r2SCAN+SOC predicts that AlTl$_2$NaBr$_6$ (P$\bar{3}$m1, No. 164) has a spin splitting ΔE$_{VB}$ of 0.00 meV, an α (VB spin splitting) of 0.00 eV Å, a conduction-band spin splitting of 0.00 meV and a spin-splitting coefficient α$_{CB}$ of 0.00 eV Å.

r2SCAN meta-GGA predicts that ZnTlP$_3$O$_9$ (Pbcm, No. 57) has an electric field gradient V$_{zz}$ at Tl of -12.5 ×10²¹ V/m², an electric field gradient asymmetry η at the thallium nucleus of 0.52, an electric field gradient V$_{zz}$ at Zn of -2.44 ×10²¹ V/m², an electric field gradient asymmetry η at the zinc nucleus of 0.66, a magnitude of the Zn quadrupole coupling constant of 7.18 MHz and a Zn NQR frequency ν$_{NQR}$ (highest line) of 2.01 MHz.

r2SCAN meta-GGA gives Pa2CrCo3P4 (P-4m2) a ΔH$_f$ of -0.9 eV/atom.

r2SCAN shifted to the HSE06 gap predicts that Er$_2$TbSmN$_4$ (P2/m, No. 10) has a refractive index at 589 nm for light polarized nearly perpendicular to the ab plane of 2.87, a RI at 589 nm (vibration direction 5° from a) of 2.88 and a n (E ∥ b, λ = 589 nm) of 2.88.

In experiments on Co3Pt (hexagonal, P63/mmc), the saturation magnetisation is 1.382 T. r2SCAN meta-GGA predicts that Co3Pt (P4/mmm) has a magnetization of 1.48 T and a spin polarisation at the Fermi level of -64 %.

Experiment gives CaTiO3 (Pnma) an electronic permittivity of 6 (300 K). Experiment gives CaTiO3 (perovskite, Pnma) a refractive index of 2.34 (at 589 nm) and a size of the birefringence of 0.017 (at 589 nm). r2SCAN shifted to the HSE06 gap predicts that CaTiO3 (Cmcm) has a refractive index in the long-wavelength limit of 2.23, an ε$_∞$ of 4.97, a refractive index n (λ = 589 nm) of 2.32, an optical anisotropy Δn in the long-wavelength limit of 0.009, a 589 nm birefringence of 0.011 and an Abbe value of 19.

r2SCAN meta-GGA gives TlRbAs$_2$O$_6$ (C2/c, No. 15) a mean Bader atomic volume of rubidium of 25.5 Å3, a mean Bader atomic volume of thallium of 26.8 Å3, a mean Bader atomic volume of arsenic of 8.7 Å3 and a mean Bader atomic volume of oxygen of 17.7 Å3.

r2SCAN meta-GGA predicts that Ir$_6$Ru$_2$Fe (C2/m, No. 12) has a modulus of the Fe atomic spin moment with SO coupling of 3.07 μB.